First-principles data

conversion of adsorbed 1,3-cyclohexadiene into cyclo[CH2CHCHCHCHCH]* and H* on Mo(110) precovered with 2.9 (CH3)3CN/nm², 1.75 nm² cell, chd: 1,3-cyclohexadiene by harmonic transition-state theory on RPBE//rev-vdW-DF2 (remark: any barrier to entering the layer is left out; may be too fast, as any rise to the separated fragments isn't counted) => decadic logarithm of the reactive sticking coefficient at 300 °C in the absence of blocking by the layer -19.1
the reaction CH3CH2I* → C2H5* + I* on Ru(0001) precovered with 0.6 cymene per nm², 1.59 nm² cell, cymene: p-cymene by harmonic transition-state theory on r2SCAN+rVV10//rev-vdW-DF2 (remark: the same calculation in rev-vdW-DF2 missed its lab check on clean surfaces' barriers; any barrier to entering the layer is left out) => decadic logarithm of the reactive sticking coefficient at 300 °C in the absence of blocking by the layer 0.0